trigonal Sn₄HfS₈Se₂ (space group No. 156)
functional: r2SCAN+rVV10
ρ_calc: 5.032 g/cm³
average nearest-neighbour interatomic distance: 2.585 Å
unit-cell edge length a: 3.683 Å
c-axis length: 29.99 Å
average of the 6 shortest interatomic distances from the Hf site: 2.601 Å

rhombohedral SrCaPBr (space group No. 160)
functional: DFT-r2SCAN
ρ_calc: 3.348 g/cm³
average nearest-neighbour interatomic distance: 2.992 Å
unit-cell edge length a: 4.351 Å
c-axis length: 21.65 Å
average of the 6 shortest interatomic distances from the Ca site: 3.062 Å